Computed values

Ti (space group P6_3/mmc), Ir_i diffusion by r2SCAN (remark: not checked against measurements; activation energies built on it missed their lab check) -> migration barrier (in all three dimensions) 0.39 eV
ZrN (space group Fm-3m), germanium diffusion via vacancies, on N's site, paired with a vacancy of N by PBEsol on r²SCAN geometries (remark: not checked against measurements; activation energies built on it missed their lab check) -> migration barrier (in all three dimensions) 3.46 eV, top of the highest hop in which the guest moves (above the lowest guest-vacancy pair) 3.40 eV
IrAl (space group Pm-3m), bismuth diffusion via vacancies, on Al's site, paired with a vacancy of Al by optB86b-vdW on r²SCAN geometries (remark: not checked against measurements; an upper bound; activation energies built on it missed their lab check) -> migration barrier (in all three dimensions) 1.81 eV, top of the highest hop in which the guest moves (above the lowest guest-vacancy pair) 1.02 eV
HfB2 (space group P6/mmm), bismuth diffusion via vacancies, on Hf's site, paired with a vacancy of Hf by PBEsol on r²SCAN geometries (remark: not checked against measurements; an upper bound; activation energies built on it missed their lab check) -> migration barrier (within the (001) plane) 5.99 eV, upper bound on the migration barrier (in all three dimensions) 9.07 eV, top of the highest hop in which the guest moves (above the lowest guest-vacancy pair) 1.28 eV
theta-TaN (space group P-6m2), As migration by the vacancy mechanism, path: the lowest for long-range travel within one plane, on N's site, paired with a vacancy of N by r2SCAN (remark: a doubtful electronic state; not checked against measurements) -> migration barrier 5.30 eV
MoC (space group P-6m2), cadmium diffusion via vacancies, on Mo's site, paired with a vacancy of Mo by optB86b-vdW on r²SCAN geometries (remark: not checked against measurements; activation energies built on it missed their lab check) -> migration barrier (within the (001) plane) 3.69 eV, upper bound on the migration barrier (in all three dimensions) 3.84 eV, top of the highest hop in which the guest moves (above the lowest guest-vacancy pair) 2.11 eV
tetragonal GeO2, Co_i diffusion, path: the lowest for long-range travel along one line, charge +3 by r2SCAN (remark: a change of spin could lower the barrier; not checked against measurements) -> migration barrier 2.76 eV
CoSi2 (space group Fm-3m), cadmium diffusion via vacancies, on Si's site, paired with a vacancy of Si by r2SCAN (remark: not checked against measurements; a structure wasn't relaxed in its final electronic state; activation energies built on it missed their lab check) -> migration barrier (in all three dimensions) 1.85 eV, top of the highest hop in which the guest moves (above the lowest guest-vacancy pair) 1.85 eV
VN (space group P-6m2), Li migration by the vacancy mechanism, on V's site, paired with a vacancy of V by optB86b-vdW on r²SCAN geometries (remark: not checked against measurements; a structure wasn't relaxed in its final electronic state; activation energies built on it missed their lab check) -> migration barrier (within the (001) plane) 2.10 eV, upper bound on the migration barrier (in all three dimensions) 3.22 eV, top of the highest hop in which the guest moves (above the lowest guest-vacancy pair) 0.50 eV
Al3Sc (space group Pm-3m), rhenium diffusion via vacancies, on Al's site, paired with a vacancy of Al by r2SCAN (remark: not checked against measurements; activation energies built on it missed their lab check) -> migration barrier (in all three dimensions) 2.55 eV, top of the highest hop in which the guest moves (above the lowest guest-vacancy pair) 2.55 eV
Pd2Si (space group P-62m), zinc diffusion via vacancies, on Pd's site, paired with a vacancy of Pd by RPBE on r²SCAN geometries (remark: not checked against measurements; activation energies built on it missed their lab check) -> migration barrier (within the (001) plane) 0.96 eV, upper bound on the migration barrier (in all three dimensions) 1.20 eV, top of the highest hop in which the guest moves (above the lowest guest-vacancy pair) 0.18 eV
Ti5Si3 (space group P6_3/mcm), Cd_i diffusion by PBEsol on r²SCAN geometries (remark: not checked against measurements; a structure wasn't relaxed in its final electronic state) -> migration barrier (along [001]) 1.24 eV, upper bound on the migration barrier (in all three dimensions) 4.24 eV, solution energy at the highest saddle (against bulk Cd) 3.51 eV, energy of the true interstitial above the lowest form, where it takes a host atom's site 0.53 eV, migration barrier as a true interstitial, never resting on a host atom's site 0.72 eV
Σ3 (112)[1-10] symmetric tilt grain-boundary diffusion of the substitutional S–vacancy pair, vacancy on Al sites, in CsCl-type RhAl by RPBE (remark: not checked against measurements) -> migration barrier (along [1-10]) 2.39 eV, migration barrier (along [11-1]) 2.82 eV, migration barrier in the easiest direction minus the bulk's 0.51 eV, migration barrier in the easiest direction minus the bulk's, plus the segregation energy -0.46 eV
diffusion of the interstitial O along the coincidence interface of Si-terminated NiSi2(111) with Si-terminated 3C-SiC(111), matched at 9:13 surface cells, rotated by 13.9°, SiC strained by 2.9% and 2.9% by RPBE (remark: the same calculation in r2SCAN missed its lab check; an idealized interface) -> migration barrier (along [-101]) 1.82 eV, migration barrier (along [1-21]) 1.82 eV, migration barrier in the easiest direction minus the bulk's 0.98 eV, migration barrier in the easiest direction minus the bulk's, plus the segregation energy -1.10 eV
TaB2 (space group P6/mmm), titanium diffusion via vacancies, on Ta's site, paired with a vacancy of Ta by PBEsol on r²SCAN geometries (remark: not checked against measurements; activation energies built on it missed their lab check) -> migration barrier (within the (001) plane) 6.53 eV, upper bound on the migration barrier (in all three dimensions) 8.83 eV, top of the highest hop in which the guest moves (above the lowest guest-vacancy pair) 5.41 eV
diffusion of the pair of substitutional Ag and a vacancy on Si sites along the (112)[1-10] symmetric tilt grain boundary in C11b WSi2 by RPBE (remark: not checked against measurements; may depend on the cell's width) -> migration barrier (along [1-10]) 2.10 eV, migration barrier in the easiest direction minus the bulk's 1.38 eV, migration barrier in the easiest direction minus the bulk's, plus the segregation energy -0.94 eV
diffusion of the pair of substitutional Co and a vacancy on Cu sites in bulk θ-CuAl2 by PBEsol (remark: not checked against measurements) -> migration barrier 2.20 eV
NbN (space group P-6m2), rhodium diffusion via vacancies, on Nb's site, paired with a vacancy of Nb by RPBE on r²SCAN geometries (remark: not checked against measurements; activation energies built on it missed their lab check) -> migration barrier (within the (001) plane) 2.85 eV, upper bound on the migration barrier (in all three dimensions) 3.52 eV, top of the highest hop in which the guest moves (above the lowest guest-vacancy pair) 2.65 eV
NbB2 (space group P6/mmm), palladium diffusion via vacancies, on Nb's site, paired with a vacancy of Nb by PBEsol on r²SCAN geometries (remark: not checked against measurements; an upper bound; activation energies built on it missed their lab check) -> migration barrier (within the (001) plane) 5.21 eV, upper bound on the migration barrier (in all three dimensions) 8.18 eV, top of the highest hop in which the guest moves (above the lowest guest-vacancy pair) 0.74 eV
RhSi (space group Pnma), silver diffusion via vacancies, on Rh's site, paired with a vacancy of Rh, axes b < a < c by optB86b-vdW on r²SCAN geometries (remark: not checked against measurements; an upper bound; activation energies built on it missed their lab check) -> migration barrier (along [010]) 3.01 eV, upper bound on the migration barrier (within the (001) plane) 3.14 eV, upper bound on the migration barrier (in all three dimensions) 3.33 eV, top of the highest hop in which the guest moves (above the lowest guest-vacancy pair) 2.25 eV
IrO2 (space group P4_2/mnm), interstitial vanadium diffusion by PBEsol on r²SCAN geometries (remark: not checked against measurements) -> migration barrier (along [001]) 0.20 eV, migration barrier (in all three dimensions) 1.51 eV, solution energy at the highest saddle (against bulk V) 0.32 eV
NiAl (space group Pm-3m), K migration by the vacancy mechanism, on Ni's site, paired with a vacancy of Ni by optB86b-vdW on r²SCAN geometries (remark: not checked against measurements; an upper bound; activation energies built on it missed their lab check) -> migration barrier (in all three dimensions) 2.56 eV, top of the highest hop in which the guest moves (above the lowest guest-vacancy pair) 0.24 eV
ZrSi2 (space group Cmcm), iridium diffusion via vacancies, on Zr's site, paired with a vacancy of Zr, axes c < a < b by RPBE on r²SCAN geometries (remark: not checked against measurements; an upper bound; activation energies built on it missed their lab check) -> migration barrier (along [100]) 3.60 eV, upper bound on the migration barrier (within the (010) plane) 3.75 eV, top of the highest hop in which the guest moves (above the lowest guest-vacancy pair) 1.94 eV
Ti2CN (space group I41/amd), Ir migration by the vacancy mechanism, an ordered alloy, on Ti's site, paired with a vacancy of Ti by optB86b-vdW on r²SCAN geometries (remark: not checked against measurements; activation energies built on it missed their lab check) -> migration barrier (in all three dimensions) 4.16 eV, top of the highest hop in which the guest moves (above the lowest guest-vacancy pair) 2.87 eV